Simulation summary

isolated Co adatom on Cu(111) covered with 0.25 ML of N / r2SCAN+rVV10 (remark: not checked against measurements; the adatom is metastable, as it's lower once it enters or rearranges the surface; it may sink or react before it hops; functionals disagree on its spin; the added element's arrangement is assumed) / activation energy for adatom hopping along the easiest direction 0.848 eV
clean AlN(000-1)-(2×2) surface with Al adatoms, reaction GeH4(g) → GeH3* + H* (dissociative adsorption; GeH3 goes to the Al adatom and H to the N rest atom) at an adatom and the nearest rest atom (bare Al and bare N), lateral cell area of 1.00 nm² / ωB97M-V//r2SCAN+rVV10 (remark: not checked against measurements) / ΔE_ads before reaction (negative if bound) -0.64 eV / reaction energy for the lowest-energy site found, from separated reactants to product -2.95 eV
Cs adatom defect in free-standing monolayer WSe2 (2H phase) / HSE06 (remark: depends on the cell's size; not checked against measurements) / binding energy of the free neutral atom to the sheet (positive if bound) 1.10 eV
ZnSe (space group F-43m) doped with 6.9×10²⁰ cm⁻³ Al occupying 3.12% of the Zn sublattice, neutral dopants on a regular lattice, r2SCAN cell of the dopant-free crystal, SOC off / TASK on r2SCAN geometries (remark: the same calculation in HSE06 missed its lab check) / calculated bandgap shift upon doping, measured between the host-like band edges -0.014 eV
adsorbate-free Mo (110) facet, surface Mo atom (bonded to 10 Mo, and to F of the adsorbate; 0.1 Å above the adsorbate-free surface's top heavy atom) beside reacted SiMe3F (split into C2H6FSi (on Mo) and CH3 (on Mo)), surface coverage 0.89 nm⁻² / r2SCAN ΔSCF on r2SCAN+rVV10 geometries (remark: its lab check passed, but had no case like this; other products may be lower) / Mo 3d5/2 BE (vs. E_F, one-point calibration to experiment) 227.85 eV / Mo 3d5/2 core-level shift with respect to the substrate line -0.04 eV / initial-state contribution to the Mo 3d5/2 core-level shift relative to the substrate peak 0.08 eV / final-state contribution to the Mo 3d5/2 core-level shift relative to the substrate peak -0.12 eV
GaN in P63mc, Cr on Ga's site at the perfect basal screw dislocation, Burgers vector 1/3⟨11-20⟩, line along ⟨11-20⟩, core structure: shuffle set, in the middle of a six-membered ring, one defect per 12.7 Å of line / r²SCAN / nearest-neighbour distance of Cr in the bulk, charge state +1 1.88 angstrom / Löwdin charge of Cr in the bulk, charge state +1 1.35 e / m_Hirshfeld(Cr) in the bulk, q = +1 1.85 Bohr magnetons
amorphous LaAlO3, reaction La-O + HCl → La-Cl + H-O of one molecule with one La-O bond, at one 2.28 Å bond picked for a low transition state, with the attacked La bonded to 6 O, and the leaving O to 3 La at angles of 103° and 114° to the bond / r2SCAN+rVV10 (remark: a learned potential made the glass) / calculated E_LUMO − E_HOMO at Γ for the starting cell without the molecule 4.15 eV
amorphous In-Zn oxide (In:Zn = 5:1), O atom (of a hydroxyl; neighbours In at 2.23 Å (which has 6 O), In at 2.26 Å (5 O), In at 2.28 Å (5 O); H at 0.984 Å; 0.98 Å from the defect) at interstitial H (charge +1; as a hydroxyl; nearest metals In at 2.4 Å, In at 2.6 Å, Zn at 2.8 Å, In at 2.8 Å and In at 2.8 Å) / r2SCAN with half a core hole (remark: such values missed their lab check; a learned potential made the glass) / O K-edge onset energy relative to that of the same atom in the defect-free cell 2.33 eV / O K-edge NEXAFS centroid shift referenced to the same atom without the defect 1.50 eV